DFT-r2SCAN run on C3Hf4Si [P63/mmc] finished: formation energy = -1.03 eV/atom